Calculated properties

According to r²SCAN, Ti on the Al site at the Σ3 (111)[1-10] symmetric tilt grain boundary of CsCl-type NiAl (7.04 solute atoms/nm²) has a nearest-neighbor Ti-Ni distance (shortest) of 2.40 Å, a nearest-neighbor Ti-Al distance (shortest) of 2.93 Å, a net Bader charge of the Ti solute atom of 1.38 e and a Δδn (normal expansion, relative to clean GB) of 0.04 Å.
According to r2SCAN on HSE06 geometries, iridium at a substitutional site in diamond cubic Si (space group Fd-3m) (charge state 0, total spin 1/2, approximate point group C3v) has an integrated spin density summed over all Ir sites of 0.22 electrons and an integrated spin density summed over all Si sites of 0.78 electrons.
According to B2GP-PLYP-D3(BJ)//ωB97X-D3(BJ), gaseous Ni(CO)3(PMe3) (name: tricarbonyl(trimethylphosphine)nickel) (remark: not checked against measurements; the double hybrid and the other functionals disagree; spin-contaminated; the ion is at best metastable; a dipole-bound anion wouldn't show in this basis) has an adiabatic electron affinity EA_ad of -1.35 eV.
According to PW6B95-D3(BJ)//ωB97X-D3(BJ), the prereaction complex for the addition MoO₂I₂(g) + NH₃(g) → MoO(NH₂)(OH)I₂(g) (singlet spin state) (remark: not checked against measurements) has a 298 K enthalpy referenced to the isolated reactants of -56.6 kJ mol⁻¹.
According to PBE0-D3(BJ)//ωB97X-D3(BJ), the product-complex minimum on the gas-phase potential energy surface for WCl₅ + Si(NH₂)₃ → WCl₄ + SiCl(NH₂)₃ (triplet; second reactant: a molecular model of a K centre, which is a threefold Si with an unpaired electron; surface modeled: silicon nitride) (remark: not checked against measurements; strong spin-orbit coupling is left out) has a 298 K enthalpy referenced to the isolated reactants of -340.1 kJ mol⁻¹.
According to optB88-vdW//rev-vdW-DF2, adsorbed N atoms on the Si-terminated PtSi(011) facet (b < a < c setting) (A = 1.58 nm²) (remark: not checked against measurements; the surface itself rearranges; at best metastable in rev-vdW-DF2; may be far too high, as forms that rebuild the surface were set aside) has an E_form per adsorbate (mean, 5.7 nm⁻², N₂(g) reference) of 0.34 eV and an E_form per adsorbate (mean, 8.2 nm⁻², N₂(g) reference) of 0.33 eV.
At the HSE06 on r2SCAN+rVV10 geometries level, zinc blende Al₀.₇₅Sc₀.₂₅N doped with 12.5% Lu on the cation sites (no applied stress, one SQS realization with cell contents Al₃₀Sc₁₂Lu₆N₄₈) (remark: not checked against measurements) shows an energy relative to the wurtzite phase of 127.5 meV per formula unit.
At the r²SCAN level, H_i in a-In-Ga-Zn-O (In:Ga:Zn = 10:1:1) (charge -1, hydroxyl O bonded to In at 2.19 and 2.20 Å, next O at 1.73 Å from H) (remark: a learned potential made the glass; this method's wavenumbers just missed their lab check) shows an O-H stretching frequency in the harmonic approximation of 3176 1/cm, an interatomic distance of the O–H bond of 0.992 Å and a Bader net charge on hydrogen of 0.61 e.
According to r²SCAN, the boron interstitial in Rh (space group Fm-3m) (energetically favored site, boron surrounded by 6 Rh, supplied by B₂H₆ decomposition giving off H₂) (remark: this method missed its lab check on heats of solution) has a solution energy without ZPE correction of -0.09 eV and a heat of solution with zero-point correction of -0.41 eV.
At the r2SCAN-D4//ωB97X-D3(BJ) level, the gas-phase dissociation ZrCl3(acac) → ZrCl3 + acac (acac: acetylacetonato) (remark: not checked against measurements) shows a D_0 of 5.10 eV.
At the ωB97M-V without VV10//ωB97X-D3(BJ) level, gaseous Mo(CO)3(PH3) (name: tricarbonyl(phosphine)molybdenum) (remark: not checked against measurements) shows an α_iso (static, electronic) of 17.9 Å^3.
According to r2SCAN+rVV10, α-PbO2-type TiO2 with 1 Ga for Ti and 1 Cl for O in 8 formula units (lowest arrangement found, stress-free) (remark: this method missed its lab check; these methods wrongly put other TiO2 phases below rutile; the α-PbO2-type cell's phonons weren't tested) has a ΔE_tot w.r.t. the rutile-type phase of 5.7 meV per formula unit.
According to GGA-PBEsol, Hf-substituted perovskite CaTiO₃ (1 Hf on Ti sites per 8 formula units) (stress-free, space group P1, pseudocubic axes a ≤ b ≤ c) (remark: not checked against measurements; functionals disagree on how polar it is; includes local shifts around the defects) has a mean Ti polar displacement along the a axis of 0.001 Å, an average polar displacement of Ti along b of 0.046 Å and a mean Ti polar displacement ⟨uc⟩ of 0.049 Å.
At the r²SCAN level, Cu at the Rh/β-Si₃N₄ coincidence phase boundary, (111) plane of Rh against (0001) plane of β-Si₃N₄ (areal solute density 1/1.56 nm⁻², commensurate 25:3 surface cells, θ = 30°, ε(Si₃N₄) = 2%, 2%) (remark: not checked against measurements; an idealized interface, with no sites tried inside the Si3N4; the host has moments that may be an artifact; may not be fully relaxed; includes a transfer of charge that parted faces wouldn't have) shows a ΔE_seg (free surface) for a solute moving from a bulk Rh substitutional site onto the Si₃N₄ fracture surface, negative if bound of 0.38 eV.
According to HSE, a N3≡Ga• dangling bond near the Al₂O₃/Al₀.₂₅Ga₀.₇₅N(0001) interface (0.9 Å into the Al0.25Ga0.75N from interface 1, the Ga face, (0001), of Al0.25Ga0.75N against Al2O3, total charge 0, reaction: Ga• + HF → Ga-F + H) (remark: one path at one site in one model; the released atom ends up bonded, not free; not checked against measurements) has an energy of the transition state with respect to the neutral dangling bond plus free HF of 1.35 eV, a relative energy of the final state (zero: separated neutral dangling bond and HF gas molecule) of 0.75 eV and a reaction energy from isolated reactants to isolated products of 0.49 eV.
At the HSE level, interstitial H inside the layer in free-standing monolayer 2H-WSe2 (remark: such values missed their lab check) shows an E(+/0) - E_VBM of 1.27 eV, an E_CBM - E(+/0) of 0.80 eV, a vacuum-referenced (+1/0) charge transition level of -4.20 eV, an E(0/−) - E_VBM of 2.18 eV, an E_CBM - E(0/−) of -0.10 eV and a vacuum-referenced (0/-1) charge transition level of -3.30 eV.
According to r2SCAN+rVV10, rock salt Al0.67Sc0.33N with Gd on 12.5% of the cation sites (stress-free, one quasi-random Al26Sc16Gd6N48 cell) (remark: this method missed its lab check) has an energy relative to the wurtzite phase of 166.1 meV per formula unit.
At the r2SCAN+rVV10 level, the reaction Si-O + HF → Si-F + H-O of one molecule with one Si-O bond in organosilicate glass (SiCOH) with two methyl groups to three Si (modelled as Si27C18O45H54) (at one 1.63 Å bond picked as typical, with the attacked Si bonded to 3 O and 1 C, and the leaving O to 2 Si at an angle of 145° to the bond, in the product) (remark: the glass is a bond-switching model) shows an internuclear distance r between the attacked silicon and the leaving oxygen of 3.11 Å, a distance between the attacked Si and the F of the molecule of 1.60 Å, a d(F_molecule–H_transferred) of 3.02 Å and an O···H distance (leaving atom to transferred atom) of 0.97 Å.
At the LAK with a full core hole on r2SCAN geometries level, an O atom (neighbours Ga at 1.85 Å (which has 4 O), In at 2.15 Å (6 O), In at 2.18 Å (6 O); 3.21 Å from the defect) at an O vacancy (charge 0; the missing O was bonded to 2 In and 1 Ga; nearest metals Ga at 1.6 Å, In at 1.9 Å, In at 2.6 Å, In at 3.5 Å and In at 3.7 Å) in amorphous multicomponent oxide with In, Ga and Zn cations in a mole ratio of 3:1:1 (remark: such values missed their lab check; a learned potential made the glass; it may ionize in a larger cell) shows a change in oxygen K-edge X-ray absorption onset energy from that of the same atom without the defect of -0.36 eV and an O K-edge XANES centroid shift (same atom, with defect minus without) of 0.14 eV.
At the BEEF-vdW on rev-vdW-DF2 geometries level, an ordered monolayer of the phosphonic acid C8H19O3P (R-PO(OH)2 → RPO3* + H2, R = octyl) on bare TiN(100) (4.48 molecules per nm², 2 per cell) (remark: this kind of calculation missed its lab check; such changes were mostly too negative) shows a work function shift ΔΦ on coating of 1.97 eV.
According to transition-state theory with Eckart tunneling on CCSD(T)//ωB97X-D3(BJ), the gas-phase reaction between RuO₄ and H₂O yielding the addition product RuO₃(OH)₂ (remark: not checked against measurements; may be far slower at low pressure; its basis overbinds saddles with such heavy atoms, so the barrier is probably too low) has a log₁₀[k∞(100 °C)/(cm³ molec⁻¹ s⁻¹)] of -30.6, a log₁₀[k∞(200 °C)/(cm³ molec⁻¹ s⁻¹)] of -26.9, a log₁₀[k∞(300 °C)/(cm³ molec⁻¹ s⁻¹)] of -24.3 and a log₁₀[k∞(400 °C)/(cm³ molec⁻¹ s⁻¹)] of -22.6.
At the ωB97M-V//ωB97X-D3(BJ) level, gaseous Ru(allyl)I (name: (allyl)iodoruthenium) (remark: not checked against measurements; probably a little low, as the bonds to iodine come out too short) shows a vertical electron affinity (VEA) of 1.80 eV and a vertical detachment energy of the anion of 1.98 eV.
According to r2SCAN+rVV10, Zr-doped layered hexagonal AlN with charge-compensating cation vacancies (Zr on 18.8%, vacancies on 6.25% of cation sites), layers held flat (no applied stress, one SQS realization with cell contents Al₃₆Zr₉N₄₈) (remark: the same calculation in HSE06 missed its lab check) has a theoretical band gap Eg (counting any defect levels) of 2.08 eV.
At the HSE06 (partly with r2SCAN force constants) + T-matrix and Boltzmann transport level, lanthanum at the indium position in ZnInGaO₄ (space group R3m) (ordered supercell, charge state 0, isotropic average) (remark: the same calculation in r2SCAN missed its lab check; the real, disordered material conducts heat much less well) shows a lattice thermal conductivity κL (300 K, 1e17 defects/cm³) of 25.4 W m-1 K-1, a κ_lat(300 K) at a defect concentration of 1×10¹⁸ cm⁻³ of 25.3 W m-1 K-1, a κL at 300 K with 1 × 10¹⁹ defects/cm³ of 24.9 W m-1 K-1, a lattice thermal conductivity κL (300 K, 1e20 defects/cm³) of 22.4 W m-1 K-1 and a lattice thermal conductivity κL (300 K, 1e21 defects/cm³) of 15.5 W m-1 K-1.